DFT results

MgIn$_2$SnN$_4$ (No. 121) was studied in r2SCAN+D3(BJ)-ATM (remark: doubtful), where its ε$_∞$ (isotropic average) equals 6.944 and its n$_∞$ (orientational average) equals 2.635.

Within HSE06 hybrid DFT, TiIrZnAl (No. 216) (ε_[111] = -1%, uniaxial) is found to have a calculated E$_g$^dir of 1.427 eV.

Within EAM (force field), FeCo$_3$Pt$_2$ (No. 10) is found to have a volume per atom of 12 Å3/atom.

Ti$_4$GaSn (No. 12) was studied in r2SCAN meta-GGA, where its average Ga-site bond length (12 nearest neighbors) equals 2.889 Å.